DFT (r2SCAN) run on CaSc2S4 (P2_1/m) finished: density = 2.68 g/cm³, energy above competing phases = 46 meV/atom, cohesive energy = 5.37 eV/atom
DFT (r2SCAN) run on PtPb4 (P4/nbm) finished: density = 12.33 g/cm³, energy above competing phases = -34 meV/atom, cohesive energy = 3.56 eV/atom, states at Fermi level = 0.47 per eV per atom
DFT (r2SCAN) run on HfCu2Si2 (I4/mmm) finished: density = 8.59 g/cm³, energy above competing phases = 19 meV/atom, cohesive energy = 5.11 eV/atom, states at Fermi level = 0.20 per eV per atom
DFT (r2SCAN) run on HfTiH3 (C2/m) finished: density = 8.23 g/cm³, energy above competing phases = 9 meV/atom, cohesive energy = 4.11 eV/atom, states at Fermi level = 0.18 per eV per atom
DFT (r2SCAN) run on LiZn4As3 (Ibca) finished: density = 5.33 g/cm³, energy above competing phases = 56 meV/atom, cohesive energy = 2.33 eV/atom, states at Fermi level = 0.04 per eV per atom
DFT (r2SCAN) run on SrCd3O4 (Cmmm) finished: density = 7.28 g/cm³, energy above competing phases = 22 meV/atom, cohesive energy = 3.71 eV/atom
r2SCAN+rVV10 run on Li2HfCl6 (C2/m) finished: density = 3.35 g/cm³, energy above competing phases = -30 meV/atom, cohesive energy = 4.16 eV/atom
DFT (r2SCAN) run on C54 RuAl2 finished: density = 6.24 g/cm³, cohesive energy = 5.26 eV/atom [observed: density 6.206 g/cm³ (X-ray)]
DFT (r2SCAN) run on BeSi2As2 (I4_1/amd) finished: density = 3.72 g/cm³, energy above competing phases = 20 meV/atom, cohesive energy = 3.99 eV/atom
DFT (r2SCAN) run on AgBr (Cmmm) finished: density = 6.48 g/cm³, energy above competing phases = 38 meV/atom, cohesive energy = 2.52 eV/atom [observed: AgBr (Fm-3m): density 6.47 g/cm³ (single crystal, 293 K), cohesive energy 118.7 kcal/mol (298 K)]
DFT (r2SCAN) run on Cu6P2Se (I4/mmm) finished: density = 6.71 g/cm³, energy above competing phases = 24 meV/atom, cohesive energy = 3.74 eV/atom, states at Fermi level = 0.35 per eV per atom
DFT (r2SCAN) run on Ag2PdO2 (Immm) finished: density = 8.61 g/cm³, energy above competing phases = 36 meV/atom